Computed values

Q: What does DFT-HSE06 give for InVSe2 (P-6m2)?
A: The volume per atom is 21 A^3/atom.